When the reaction C2H5* → C2H5(g) (desorption of a radical) at a surface Ga atom on otherwise clean GaAs(111)A 2×2 surface (nothing adsorbed on one neighboring As, simulation cell of 1.66 nm²) is calculated with RPBE//r2SCAN+rVV10 (remark: not checked against measurements), the desorption energy, ΔE_des is 1.06 eV. We ran rev-vdW-DF2//r2SCAN+rVV10 on the reaction C2H5* → C2H5(g) (desorption of a radical) at a surface Ga atom on otherwise bare GaP(001)(2×4) mixed-dimer surface (nothing adsorbed on one neighboring P, simulation cell of 2.36 nm²) (remark: not checked against measurements) and found that its desorption energy, ΔE_des is 1.25 eV. When the reaction CH3* → CH3(g) (desorption of a radical) at a surface Si atom on otherwise H-terminated 3C-SiC(001)-(2×1) surface (adjacent Si-H group, surface supercell of 1.52 nm²) is calculated with RPBE//r2SCAN+rVV10 (remark: not checked against measurements), the desorption energy, ΔE_des is 3.00 eV. When the reaction H* → H(g) (desorption of a radical) at a surface N atom on H/AlN(000-1) (H coverage of 3/4 monolayer, surface supercell of 1.00 nm²) is calculated with RPBE//r2SCAN+rVV10 (remark: not checked against measurements), the desorption energy, ΔE_des is 4.53 eV.